1. baddeleyite-type hafnia, Ti atom occupying a Hf lattice site adjacent to an interstitial N atom ($\mathrm{Ti_{Hf}}$–$\mathrm{N_{i}}$), net spin 0 μB at charge -1 and 1 μB at charge -2, in a metastable form at charge -1: HISS + one-dimensional multiphonon theory with HSE06 coupling (remark: one charge is never the lowest (negative U); depends on where the coupling is taken; such values missed their lab check badly, and real capture can be far faster) direct multiphonon capture cross-section at 300 K (electron capture at charge -1) 1.3e-19 cm²
2. cubic diamond (carbon), Al on a lattice site adjacent to a native C interstitial ($\mathrm{Al_{C}}$–$\mathrm{C_{i}}$), charge -2, spin 1/2, about Cs symmetry, nucleus: C with 4 C at 1.39 to 1.55 Å, 1.39 Å from the atom with the most spin: DD-PBE0 on HSE06 geometries isotropic ¹³C hyperfine coupling a -21.6 MHz, axial ¹³C hyperfine coupling b (A∥ = a + 2b) -1.68 MHz, net spin on the atom (in its Voronoi cell) 0.005 electrons
3. SnF4(001), reaction Sn* + 4 F* + N2H4(g) → Sn vacancy + SnF4(N2H4)(g) at a top Sn atom (originally bonded to 6 F), 1.65 nm² cell: RPBE//r2SCAN+rVV10 (remark: not checked against measurements) overall reaction energy per atom removed 0.53 eV
4. the gas-phase dissociative electron attachment e⁻ + HfCl3(hmds) → HfCl3⁻ + hmds, hmds: bis(trimethylsilyl)amido: ωB97M-V//ωB97X-D3(BJ) (remark: not checked against measurements) thermochemical threshold energy at 0 K 3.72 eV